Simulation summary

Crystal, Case, Method, Remark, "Shift of the onset of the O K-edge absorption (relative to the same atom without the defect, mean over the 3 sites where it's bonded to 2 In, 1 Ga and 1 Zn) [eV]", "Shift of the onset of the O K-edge absorption (relative to the same atom without the defect, mean over the 4 sites where it's bonded to 1 In, 1 Ga and 1 Zn) [eV]", "Shift of the onset of the O K-edge absorption (relative to the same atom without the defect, mean over the 4 sites where it's bonded to 1 In, 1 Ga and 2 Zn) [eV]", "Shift of the centroid of the O K-edge absorption (relative to the same atom without the defect, mean over 33 sites) [eV]", "Shift of the centroid of the O K-edge absorption (relative to the same atom without the defect, lowest of 33 sites) [eV]", "Shift of the centroid of the O K-edge absorption (relative to the same atom without the defect, highest of 33 sites) [eV]"
reduced-density amorphous InGaZnO₄ (ρ = 5.53 g cm⁻³), O atom (of those within 4 Å) whose 1s level changes most at an O vacancy (charge +2), r²SCAN with a full core hole, such values missed their lab check; a learned potential made the glass; some sites include a lasting rearrangement of the glass, -0.27, -0.19, -0.14, -0.14, -0.66, 0.56